Calculated properties

vdW-DF-cx run on SnWS2TeSe (P3m1, #156), neutral Te-on-Se antisite, 24-atom cell, from the pure elements (remark: doubtful: it includes the strain energy of another functional's geometry) finished: energy of formation = 0.6 eV
PBE+D3(BJ) run on ordered In0.5Ga0.5Se (P-6m2, #187), neutral Se-on-Ga antisite, 32-atom cell, from the pure elements (remark: doubtful) finished: energy of formation = 2.1 eV
DFT (r2SCAN) run on Ti3GeO8 (P2/m, #10), neutral Ti-site vacancy (site 1 of 2), 48-atom cell, from the pure elements (remark: doubtful: it includes the strain energy of another functional's geometry) finished: energy of formation = 15.9 eV
rSCAN run on SnSi2Ge3 (P3m1, #156), neutral Si-on-Ge antisite (next to 4 Ge), 24-atom cell, from the pure elements (remark: doubtful: it includes the strain energy of another functional's geometry) finished: energy of formation = 0.1 eV
PET-OMat-S (machine-learned potential) run on AlCu (P-1, #2), neutral Al-site vacancy (next to 3 Al and 8 Cu), 30-atom cell, Al-rich finished: energy of formation = 1.5 eV
rSCAN run on InGaPSb (P3m1, #156), neutral In-on-Sb antisite, 36-atom cell, from the pure elements (remark: doubtful: it includes the strain energy of another functional's geometry) finished: energy of formation = 0.9 eV
WC run on K2NiF4-type Sr2MnO4, neutral Sr-site vacancy, 28-atom cell, from the pure elements (remark: doubtful: it includes the strain energy of another functional's geometry) finished: energy of formation = 8.3 eV
PBE+D3 run on In2GaAlN4 (P2_1, #4), neutral N-site vacancy (next to 1 Ga and 3 In), 32-atom cell, from the pure elements (remark: doubtful: it includes the strain energy of another functional's geometry) finished: energy of formation = 1.8 eV
optB88-vdW run on CuAl7 (C2/m), neutral Al vacancy (site 4 of 4), 32-atom cell, Al-rich (remark: doubtful: it includes the strain energy of another functional's geometry) finished: energy of formation = 0.3 eV
DFT (PBE) run on PdTe2 (P-3m1, #164), neutral O interstitial defect, 27-atom cell, Te-rich (remark: doubtful: it includes the strain energy of another functional's geometry) finished: energy of formation = 1.0 eV
DFT (PBEsol) run on ordered Ga0.25Al0.75N (Pmn2_1, #31), neutral Al-site vacancy (site 2 of 3), 32-atom cell, from the pure elements finished: energy of formation = 8.8 eV
DFT (PBE) run on 2H-WSe2 (P6_3/mmc, #194), neutral Se-site vacancy, under +0.8% of biaxial strain in the (0001) plane, 24-atom cell, Se-rich (remark: doubtful: it includes the strain energy of another functional's geometry) finished: energy of formation = 2.8 eV